Task: estimate the optB88-vdW//rev-vdW-DF2 result for the conversion of adsorbed MoHOCl₃ and adsorbed hydrogen into adsorbed MoOCl₃ and adsorbed H₂ on Mo(110) (remark: the same calculation in rev-vdW-DF2 missed its lab check; only an estimate, as no saddle converged).
Answer: transition-state energy relative to the separately adsorbed reactants 0.93 eV

Task: estimate the r2SCAN+rVV10//rev-vdW-DF2 result for RuOF₄(a) + SiH₃(a) → RuOF₃(a) + SiH₃F(a) on a Ru(0001) surface (remark: the same calculation in rev-vdW-DF2 missed its lab check; only an estimate, as no saddle converged; a reactant or product has no intact minimum).
Answer: transition-state energy relative to the separately adsorbed reactants 0.68 eV